Task: estimate the r2SCAN+U result for spinel ZFO [Fd-3m].
Answer: OH adsorption free energy 0.96 eV, overpotential for the oxygen evolution reaction (OER) 1.08 V and reaction free energy of the OH* → O* step 2.31 eV